Cs₂In₂Cr₂O₇ [P-31m, No. 162] / PBE+U / largest local spin magnetic moment μ_spin: 2.980 μB
GeSiO₄ [Cmmm, No. 65] / revPBE+D3(BJ) / lowest zone-center optical phonon frequency (negative if imaginary): 169.8 cm-1